Computed values

bare molybdenum(110) versus amorphous SiO2, OH coverage 4.1 nm⁻², initial uptake of tricarbonyl(cycloheptatriene)molybdenum after the inhibitor ethanol (100 Pa; a full layer wherever it stays), precursor supplied at 10 Pa by transition-state theory on rev-vdW-DF2//r²SCAN+rVV10 (no better than guessing on published processes) (remark: this method missed its lab check on sticking probabilities; first steps on ideal surfaces, not a film's selectivity; one patch of a glass that a learned potential made; the limits are for a further step that takes 1 s or no time; the slab has a lower form; this approach missed its lab check on selectivity; uptake on Mo(110) is rough; uptake on SiO2 may be too low) => lower bound on the orders of magnitude by which uptake is faster on Mo(110) than on SiO2 at 150 °C -20.4, lower bound on the orders of magnitude by which uptake is faster on Mo(110) than on SiO2 at 250 °C -17.0, lower bound on the orders of magnitude by which uptake is faster on Mo(110) than on SiO2 at 350 °C -14.7, log10(uptake rate on Mo(110) / uptake rate on SiO2) at 150 °C, upper limit -18.7, log10(uptake rate on Mo(110) / uptake rate on SiO2) at 250 °C, upper limit -13.2, log10(uptake rate on Mo(110) / uptake rate on SiO2) at 350 °C, upper limit -9.4